HSE06//r2SCAN+rVV10 run on a rearranged form of fluorinated hexagonal La2O3(0001), with F, after replacing 0.8 O per nm² by 2 F each, 1.20 nm² cell finished: vacuum level offset between the modified and unmodified surfaces (modified minus unmodified), referenced to the bulk-like region of the slab = 0.00 eV
ωB97M-V/C-PCM//B3LYP-D4 run on HF2⁻ attack in water that cleaves the Ge–O bond of Ge(OH)3-OSiH3 (a molecular model of SiGe oxide), 1 extra explicit H2O, etchant concentration 1 mol/L, stepwise via adduct (remark: this method missed its lab check; with so few waters the separated reactants lie too high, so the etchant seems too reactive) finished: G(reactant complex) − G(separated reactants) at 25 °C = 6.2 kJ/mol, ΔG of TS1 for Ge-F bond formation at 25 °C with respect to the separate reactants = 10.2 kJ/mol, ΔG(INT) vs. separated reactants (adduct, 25 °C) = -0.8 kJ/mol, Gibbs free energy of TS2 (Ge–O bond cleavage with H transfer) relative to the separated reactants at 25 °C = 18.9 kJ/mol, ΔGPC relative to isolated reactants (T = 25 °C) = -10.7 kJ/mol
r2SCAN+rVV10 on rev-vdW-DF2 geometries run on hydroxyl-covered m-ZrO2(-111) bearing 4.5 bridging OH/nm², ordered monolayer of the aminosilane C14H16F17NSi (O-H* + R-SiMe2(NMe2) → O-SiMe2R* + HNMe2, R = 1H,1H,2H,2H-perfluorodecyl), 2.25 × 10¹⁴ molecules/cm², 1 per cell (remark: this kind of calculation missed its lab check; such changes were mostly too negative) finished: vacuum level shift ΔE_vac on coating, excluding band bending = 0.37 eV
HSE06 on r2SCAN geometries run on non-crystalline In-Zn oxide of metal composition In:Zn = 1:2, In atom (bonded to 5 O; 3.79 Å from the defect) at an O vacancy (charge 0; the missing O was bonded to 2 In and 2 Zn; nearest metals In at 1.5 Å, Zn at 1.9 Å, Zn at 2.4 Å, In at 2.5 Å and Zn at 2.9 Å) (remark: such values missed their lab check, which had only other elements; a learned potential made the glass; includes a lasting rearrangement of the glass) finished: ¹¹⁵In nuclear quadrupole coupling constant (C_Q) = -231 MHz
r2SCAN run on amorphous 3:1:1 indium-gallium-zinc oxide, O atom (bonded to 2 In and 1 Zn; 3.91 Å from the defect) at an O vacancy with one H 3.9 Å away (charge +1; as H on metal; the missing O was bonded to 1 In and 3 Zn; the metals nearest to the vacant site are Zn at 2.0 Å, Zn at 2.1 Å, Zn at 2.4 Å, In at 2.5 Å and In at 3.0 Å) (remark: not checked against measurements; a learned potential made the glass; without the cell's charged background, about 0.2 eV higher per unit of positive charge; with the core hole its sign may differ) finished: initial-state O 1s core-level shift (CLS) from the mean O binding energy in the defect-free film = -0.06 eV, O 1s binding energy shift without final-state effects, relative to the same atom in the absence of the defect = 0.06 eV
r2SCAN on HSE06 geometries run on monoclinic HfO2 (space group P21/c), W on Hf's site next to a vacancy of O, charge +1, spin 1/2, on the O site with 4 Hf at a mean 2.20 Å, about C1 symmetry, nucleus: O with 1 W at 1.94 Å and 2 Hf at 2.13 to 2.16 Å, 1.94 Å from the atom with the most spin finished: spin-up minus spin-down electron count in the atom's Voronoi cell = 0.054 electrons
RPBE at r2SCAN's lattice run on wurtzite ZnO (space group P63mc), Ga on Zn's site next to Na on Zn's site, charge 0, C1 symmetry (remark: the defect has a further local mode, which wasn't calculated) finished: average distance between the defect Na atom and 4 neighboring O atoms = 2.164 Å
optB88-vdW//rev-vdW-DF2 run on Hf(cyclo[CCHCHCHCH])(NH) adsorbed on Hf/N-terminated HfN(100) (remark: the same calculation in rev-vdW-DF2 missed its lab check) finished: formation energy relative to Hf(s), CH4(g), NH3(g) and H2(g) = 3.00 eV
HSE06 run on interstitial O near the Si(110)/SiO2 interface, depth 1.2 Å in Si (interface 2), bonded to 2 Si in charge state 0 and to 2 Si in charge state -2 (remark: one site in one model; its rebonding leaves an atom further out short of a bond) finished: total spin magnetic moment (q = -2) = 0.00 μ_B, d_min of the O atom (bond to Si, q = -2) = 1.701 Å, IAO charge of the O atom, charge state -2 = -0.96 e
dielectric-dependent r2SCAN hybrid on r2SCAN geometries run on GaN (gallium(III) nitride) (space group P63mc), selenium on the nitrogen sublattice at a threading screw dislocation with b = [0001], [0001] Burgers vector, [0001] line, energetically preferred core among those found, defect–defect distance along the line 10.4 Å (remark: the same calculation in r2SCAN missed its lab check in Si) finished: binding energy to the dislocation in charge state +1 (positive = attractive) = 2.23 eV
r2SCAN+rVV10 run on hydroxylated bixbyite In2O3(111), with 3.4 bridging OH per nm², reaction O-Sn(tBu)(NMe2)2* + H2O → O-Sn(tBu)(NMe2)(OH)* + HNMe2 (co-reactant's ligand exchange; following O-H* + Sn(tBu)(NMe2)3 → O-Sn(tBu)(NMe2)2* + HNMe2; the grafted Sn is bonded to one O of the surface), 1.78 nm² cell finished: new Sn-O bond length in the product = 1.98 Å
r2SCAN+rVV10 run on pristine am-Al2O3 surface, C atom (bonded to H and 2 C; C-C 1.38 to 1.39 Å; one of 2 alike) of intact adsorbed pyridine, 0.90 nm⁻² coverage (remark: one small patch, and a learned potential made the glass; a bond of the surface opens) finished: r(C-H) = 1.08 Å, vertical distance above the highest heavy atom of the adsorbate-free surface = 2.1 Å